Compound  Symmetry  Case  Functional  Result  experimental value
K3InBr4  I4/mmm, tetragonal  +2.4% biaxial strain parallel to (001)  DFT (r2SCAN)  volume 37.7 Å³/atom  -
HfTiAuCu  P4mm, tetragonal  -  DFT (r2SCAN)  cell length a 3.295 Å; cell length c 6.158 Å; mass density 12.09 g cm⁻³; average nearest-neighbor distance ⟨dNN⟩ 2.744 Å; average distance d_avg from Ti to the 14 nearest atoms 3.006 Å  -
SrLi2  P6/mmm, hexagonal  -  DFT (r2SCAN)  basal-plane ρλ 13.48 10⁻¹⁶ Ω m²; c-axis resistivity scaling figure of merit (ρ0λ) 19.43 10⁻¹⁶ Ω m²  -
8H-ZnS  -  -  DFT (r2SCAN)  minimum optical phonon frequency ω_min at the Γ point (imaginary modes negative) 33.99 cm⁻¹; average high-frequency dielectric constant 5.420; static refractive index n(0) averaged over directions 2.328; birefringence Δn (ne − no) 0.006  ZnS (phase not stated): electronic permittivity = 5.2, refractive index = 2.3 (visible spectrum); ZnS (wurtzite, P63mc): size of the birefringence = 0.02